Computed values

PBEsol on r2SCAN+rVV10 geometries run on free-standing (111) slab of nonpolar orthorhombic (Pbcn) HfO2 with 2 cation layers, indexed on a 4.9 × 5.7 × 5.2 Å cell, bare (remark: not checked against measurements; it may have no barrier to the lower form; only metastable) finished: surface formation energy (mean of both faces) = 1.35 J/m², total energy relative to the bulk m-phase (P21/c) = 1143.3 meV per cation, unsigned vacuum potential jump ΔV_vac between opposite faces = 0.00 eV